Computed values

formula & symmetry & theory & E$_f$ [eV per atom] & observed \\
\hline
Fe2Pt3 & Fdd2 & r2SCAN & -0.24 & - \\
ZrY$_5$N$_6$ & C2/m & r2SCAN & -1.98 & - \\
sulvanite NbCu$_3$S$_4$ & P$\bar{4}$3m & r2SCAN+rVV10 & -0.69 & - \\
Ni$_2$Co$_2$GdB & Cmm2 & r2SCAN & -0.28 & - \\
BeRh$_5$Mg$_2$B$_2$ & P4/mbm & r2SCAN & -0.64 & - \\
4H-SiC & - & r2SCAN & -0.30 & formation enthalpy -66.6 kJ/mol (4H) \\
Pt$_4$Si & Pbcm & r2SCAN & -0.35 & - \\
LaAsP$_4$ & P2$_1$/m & r2SCAN+D4 & -0.68 & - \\
Ti$_2$Fe$_4$O$_9$ & Cc & r2SCAN & -2.25 & - \\
Sc$_4$P$_3$Te & P6$_3$/mmc & r2SCAN & -1.67 & - \\
GaCoFe & P$\bar{3}$m1 & r2SCAN & -0.14 & - \\
Bi$_2$LaO$_4$Br & P4/mmm & r2SCAN & -2.12 & - \\
Al2SbAs & I-42d & vdW-DF-cx & -0.29 & - \\
LuMnSn2 & C2/m & r2SCAN & -0.22 & - \\
L-Mg$_2$NF & - & r2SCAN & -2.02 & - \\
CrNiO$_4$ & P2/c & HSE06 & -1.24 & - \\
CdHgSeS & Cc & r2SCAN+rVV10 & -0.48 & - \\
FeSeO$_4$ & Cmcm & HSE06 & -1.02 & - \\
SbTeBr & P3m1 & r2SCAN+rVV10 & -0.39 & - \\
FeNi4 & I4/m & r2SCAN & -0.06 & - \\
ThOsSi3 & I4mm & r2SCAN & -0.69 & - \\
PrMnO4 & I41/amd & r2SCAN & -2.58 & - \\
CrO$_2$ & Pnma & r2SCAN+U & -2.00 & CrO2 (P42/mnm): formation enthalpy -2.066 eV/atom (298 K) \\
VAs$_2$ & C2/m & r2SCAN & -0.43 & - \\
Ca2NdFeO6 & Pc & r2SCAN & -2.72 & - \\
GaCdSbS & R3m & r2SCAN & -0.50 & - \\
SrAuAl6 & P4/mmm & r2SCAN & -0.34 & - \\
B4 MgS & - & r2SCAN & -1.65 & MgS (Fm-3m): formation enthalpy -346 kJ/mol (298.15 K) \\
RuSi$_4$P$_4$ & P1 & r2SCAN & -0.41 & - \\
tetragonal double perovskite GaSr$_2$SbO$_6$ & - & r2SCAN & -2.47 & - \\
Sr3Cu2Sc2O5S2 & I4/mmm & r2SCAN & -2.65 & - \\
Ca2ZnSi & P21/m & r2SCAN & -0.46 & - \\